First-principles data

Calculations on ScPdSi [No. 194] with DFT (r2SCAN) (remark: doubtful) yield a near-Fermi-level density of states (DOS, window half-width ≈ 0.2 eV) of 0.485 states/eV per atom.

Calculations on YScAu2Ga2 [No. 164] with HSE03 yield a near-Fermi-level density of states (DOS, window half-width ≈ 0.2 eV) of 0.306 states/eV per atom.

With DFT (r2SCAN), we obtain for RbNaGa2Si2 [P4mm] (on the lattice of RbNaAl2Si2) (remark: doubtful) a near-Fermi-level density of states (DOS, window half-width ≈ 0.2 eV) of 0.121 states/eV per atom.

Calculations on YNi4Si [No. 65] with DFT (PBEsol) yield a near-Fermi-level density of states (DOS, window half-width ≈ 0.2 eV) of 0.609 states/eV per atom, an unscreened plasma energy averaged over polarisation directions of 4.446 eV and a ρ × λ (directional average) of 10.67 10⁻¹⁶ Ω m².

With HSE12, we obtain for CaMg2Ag3 [No. 123] a near-Fermi-level density of states (DOS, window half-width ≈ 0.2 eV) of 0.299 states/eV per atom, a G_VRH of 21.56 GPa, a VRH-averaged elastic modulus E of 56.72 GPa, a C11 of 64.31 GPa, a C12 of 42.09 GPa and a C13 of 44.66 GPa.

Calculations on AuZnIn2 [P63/mmc] with DFT (PBEsol) yield a near-Fermi-level density of states (DOS, window half-width ≈ 0.2 eV) of 0.357 states/eV per atom, a C11 of 107.9 GPa, a C12 of 79.04 GPa, a C13 of 40.82 GPa, a C33 of 64.51 GPa and a C44 of 0.20 GPa.

Calculations on Ca2CuO3 [No. 71] (+1.5% uniaxial strain along [001]) with DFT (LDA) yield a near-Fermi-level density of states (DOS, window half-width ≈ 0.2 eV) of 0.124 states/eV per atom.

Calculations on CaNi3ZnAl [No. 10] with r2SCAN+SOC yield a near-Fermi-level density of states (DOS, window half-width ≈ 0.2 eV) of 0.540 states/eV per atom.